RbSrRhF6 (F-43m)
functional: PET-MAD-S 1.6 (machine-learned potential)
frequency of the lowest Γ-point optical mode (negative values denote imaginary frequencies): -92.38 cm⁻¹

SnPd4In (Cmmm)
functional: PET-OMat-S (machine-learned potential)
frequency of the lowest Γ-point optical mode (negative values denote imaginary frequencies): -41.80 cm⁻¹

Ir8Li3MgGe4 (I4/mmm)
functional: PET-OMAD-S (machine-learned potential)
frequency of the lowest Γ-point optical mode (negative values denote imaginary frequencies): 84.05 cm⁻¹

CBr4 phase II, pressurized to 6 GPa
functional: rVV10
frequency of the lowest Γ-point optical mode (negative values denote imaginary frequencies): 26.98 cm⁻¹

HgCdSTe (R3m)
functional: SG4
frequency of the lowest Γ-point optical mode (negative values denote imaginary frequencies): 23.66 cm⁻¹

Rb2NiCl5 (I4mm)
functional: HISS
frequency of the lowest Γ-point optical mode (negative values denote imaginary frequencies): 35.82 cm⁻¹

ZnPbH6 (R-3m)
functional: PET-OMat-S (machine-learned potential)
frequency of the lowest Γ-point optical mode (negative values denote imaginary frequencies): 11.07 cm⁻¹

MnFeHfSi2 (I-4m2)
functional: PBEsol
frequency of the lowest Γ-point optical mode (negative values denote imaginary frequencies): 136.9 cm⁻¹

Pd6Te (R-3m)
functional: PET-OMat-S (machine-learned potential)
frequency of the lowest Γ-point optical mode (negative values denote imaginary frequencies): 72.84 cm⁻¹

MnRuNi2Al4 (P4/mmm)
functional: PBEsol
frequency of the lowest Γ-point optical mode (negative values denote imaginary frequencies): 109.2 cm⁻¹

Zr2Au2C (R-3m)
functional: PBEsol
frequency of the lowest Γ-point optical mode (negative values denote imaginary frequencies): 66.31 cm⁻¹

AlCrNi2C (P4/mmm)
functional: PET-OMat-S (machine-learned potential)
frequency of the lowest Γ-point optical mode (negative values denote imaginary frequencies): 104.8 cm⁻¹

CsRbBrI (P4/mmm), under uniaxial strain of -3% in the [100] direction, other dimensions fixed
functional: PET-OMAD-S (machine-learned potential)
frequency of the lowest Γ-point optical mode (negative values denote imaginary frequencies): 22.40 cm⁻¹

V2Ti4C3N3 (P3m1)
functional: PET-OMat-S (machine-learned potential)
frequency of the lowest Γ-point optical mode (negative values denote imaginary frequencies): 83.41 cm⁻¹

Mg3Zn4Se7 (R3m)
functional: PET-MAD-S 1.6 (machine-learned potential)
frequency of the lowest Γ-point optical mode (negative values denote imaginary frequencies): 27.52 cm⁻¹

Co3Pt8 (C2/m)
functional: SevenNet-l3i5 (machine-learned potential)
frequency of the lowest Γ-point optical mode (negative values denote imaginary frequencies): 59.71 cm⁻¹

LaNi4Al3 (R-3m)
functional: PET-OMat-S (machine-learned potential)
frequency of the lowest Γ-point optical mode (negative values denote imaginary frequencies): 89.82 cm⁻¹

Fe5Co2 (C2/m)
functional: MACE-MPA-0 (machine-learned potential)
frequency of the lowest Γ-point optical mode (negative values denote imaginary frequencies): 155.3 cm⁻¹

MnInAl2 (I4/mmm)
functional: PBEsol
frequency of the lowest Γ-point optical mode (negative values denote imaginary frequencies): 111.4 cm⁻¹

TaCoCu4 (F-43m)
functional: HSE06
frequency of the lowest Γ-point optical mode (negative values denote imaginary frequencies): 63.97 cm⁻¹

Cr3Pt2Pd5 (P4/mmm)
functional: PET-OMat-S (machine-learned potential)
frequency of the lowest Γ-point optical mode (negative values denote imaginary frequencies): 46.74 cm⁻¹

ScTiAg4 (P4/mmm)
functional: PET-OMat-S (machine-learned potential)
frequency of the lowest Γ-point optical mode (negative values denote imaginary frequencies): 82.66 cm⁻¹

La2PdNiPb2 (P-6m2)
functional: HSE06
frequency of the lowest Γ-point optical mode (negative values denote imaginary frequencies): 25.30 cm⁻¹

VMnFe (P4/nmm)
functional: MACE-MPA-0 (machine-learned potential)
frequency of the lowest Γ-point optical mode (negative values denote imaginary frequencies): 120.5 cm⁻¹